At the r2SCAN+SOC level, MoCrN2 in P-3m1, no. 164 (under biaxial strain of +1.5% in the (0001) plane) (remark: doubtful) shows a DOS within ~0.2 eV of E_F of 0.680 states/eV per atom and a mean magnitude of the group velocity on the Fermi surface of 4.281 10⁵ m/s.